First-principles data

Q: What does SevenNet-l3i5 (machine-learned potential) give for Au3 Mg1 Zr2 in P4/mmm?
A: The E_f is -0.54 eV atom⁻¹.

Q: What does r2SCAN+D3(BJ) give for Hf1 Pt1 Se6 Zr1 in P3m1?
A: The E_f is -1.19 eV atom⁻¹.

Task: estimate the HSE result for Al4 In1 P4 Sb1 in I-4.
Answer: E_f -0.55 eV atom⁻¹

Q: What does r²SCAN give for Ga7AlAs7Sb in R3m?
A: The E_f is -0.43 eV atom⁻¹.

Q: What does HSE give for Ge3 Si3 Sn2 in R3m?
A: The E_f is 0.11 eV atom⁻¹.

Task: estimate the GGA-PBEsol result for Mo5 Ta4 in P-3m1.
Answer: E_f -0.19 eV atom⁻¹

Q: What does LAK give for Br6 La1 Rb3 in R-3 (remark: doubtful: it includes the strain energy of another functional's geometry)?
A: The E_f is -2.27 eV atom⁻¹.

Q: What does DFT-LDA give for Ag1 Cd1 Zr1 in P63/mmc?
A: The E_f is -0.19 eV atom⁻¹.